Computed values

When an O vacancy with added N near the interface of amorphous Al2O3 on bixbyite In2O3(001) (1.9 Å into the amorphous Al2O3 from interface 1) is calculated with hybrid DFT (HSE06) (remark: one site in one model; includes a wider rearrangement of the stack; a lower structure may be missing; not checked against measurements), the reaction energy ΔE for passivation with a reservoir of N2 molecules and the Fermi level in the middle of the bixbyite In2O3 band gap (exothermic if ΔE < 0) is 3.96 eV and the passivation reaction energy (negative if exothermic) from NH3, releasing 3/2 H2 (Fermi level at mid-gap of bixbyite In2O3) is 5.08 eV. When an O vacancy with added N near the interface of SiO2 on Si0.5Ge0.5(001) strained to Si (0.3 Å deep in Si0.5Ge0.5, measured from interface 1) is calculated with hybrid DFT (HSE06) (remark: one site in one model; not checked against measurements), the passivation reaction energy relative to N2 molecules, with the Fermi level at Si0.5Ge0.5 midgap (negative if exothermic) is -1.28 eV and the passivation reaction energy (negative if exothermic) from NH3, releasing 3/2 H2 (Fermi level at mid-gap of Si0.5Ge0.5) is -0.17 eV. When V_O + N near the interface of a-Al2O3 on a-In3GaZn2O8 (at a depth of 0.4 Å in amorphous In3GaZn2O8 from interface 1) is calculated with DFT (r2SCAN) (remark: one site in one model; a lower structure may be missing; not checked against measurements), the E_reaction (passivation, N2 reservoir) at EF = E_midgap of amorphous In3GaZn2O8, negative for exothermic is 3.75 eV and the E_reaction (passivation by NH3, −3/2 H2) at EF = E_midgap of a-In3GaZn2O8, negative for exothermic is 4.74 eV. When V_O + N near the interface of a-Al2O3 on a-InGaZn4O7 (at a depth of 0.1 Å in amorphous Al2O3 from interface 1) is calculated with HISS (remark: one site in one model; a nearby site is lower; a lower state of another sort isn't counted; a lower structure may be missing; includes a wider rearrangement of the stack; not checked against measurements), the E_reaction (passivation, N2 reservoir) at EF = E_midgap of amorphous InGaZn4O7, negative for exothermic is 2.08 eV and the E_reaction (passivation by NH3, −3/2 H2) at EF = E_midgap of a-InGaZn4O7, negative for exothermic is 3.30 eV. We ran HISS on an O vacancy with added N near the interface of amorphous Al2O3 on amorphous InGa3Zn2O8 (1.1 Å into the amorphous InGa3Zn2O8 from interface 1) (remark: one site in one model; a lower structure may be missing; includes a wider rearrangement of the stack; an unsure charge correction; its depth differs with its charge; not checked against measurements) and found that its E_reaction (passivation, N2 reservoir) at EF = E_midgap of amorphous InGa3Zn2O8, negative for exothermic is 1.70 eV and its E_reaction (passivation by NH3, −3/2 H2) at EF = E_midgap of a-InGa3Zn2O8, negative for exothermic is 2.93 eV. When V_O + N near the interface of a-HfO2 on a-In2O3 (at a depth of 5.4 Å in amorphous HfO2 from interface 1) is calculated with DFT (r2SCAN) (remark: one site in one model; a nearby site is lower; a lower state of another sort isn't counted; a lower structure may be missing; the defect moves or rebonds away from this site; an unsure charge correction; not checked against measurements), the E_reaction (passivation, N2 reservoir) at EF = E_midgap of amorphous In2O3, negative for exothermic is 1.59 eV and the E_reaction (passivation by NH3, −3/2 H2) at EF = E_midgap of a-In2O3, negative for exothermic is 2.58 eV. We ran hybrid DFT (HSE06) on an O vacancy with added N near the interface of amorphous SiO2 on amorphous InGaZnO4 (model 2) (1.3 Å into the amorphous InGaZnO4 from interface 2) (remark: one site in one model; a lower structure may be missing; includes a wider rearrangement of the stack; not checked against measurements) and found that its E_reaction (passivation, N2 reservoir) at EF = E_midgap of amorphous InGaZnO4, negative for exothermic is 2.02 eV and its E_reaction (passivation by NH3, −3/2 H2) at EF = E_midgap of a-InGaZnO4, negative for exothermic is 3.13 eV. We ran hybrid DFT (HSE06) on V_O + N near the interface of a-HfO2 on a-In3GaZn2O8 (at a depth of 0.1 Å in amorphous HfO2 from interface 1) (remark: one site in one model; a lower structure may be missing; includes a wider rearrangement of the stack; not checked against measurements) and found that its E_reaction (passivation, N2 reservoir) at EF = E_midgap of amorphous In3GaZn2O8, negative for exothermic is 2.19 eV and its E_reaction (passivation by NH3, −3/2 H2) at EF = E_midgap of a-In3GaZn2O8, negative for exothermic is 3.30 eV. When an O vacancy with added N near the interface of monoclinic HfO2(001) on amorphous SiO2 (0.2 Å from interface 1 in m-HfO2) is calculated with DFT (r2SCAN) (remark: one site in one model; the defect moves or rebonds away from this site; not checked against measurements), the passivation reaction energy (negative if exothermic) exchanging atoms with N2 molecules (Fermi level at mid-gap of monoclinic HfO2) is 0.53 eV and the passivation reaction energy (negative if exothermic) from NH3, releasing 3/2 H2 (Fermi level at mid-gap of monoclinic HfO2) is 1.52 eV. We ran DFT (r2SCAN) on V_O + N near the interface of a-Al2O3 on a-InGaZnO4 (at a depth of 1.2 Å in amorphous Al2O3 from interface 1) (remark: one site in one model; includes a wider rearrangement of the stack; a lower structure may be missing; not checked against measurements) and found that its E_reaction (passivation, N2 reservoir) at EF = E_midgap of amorphous InGaZnO4, negative for exothermic is 3.06 eV and its E_reaction (passivation by NH3, −3/2 H2) at EF = E_midgap of a-InGaZnO4, negative for exothermic is 4.05 eV.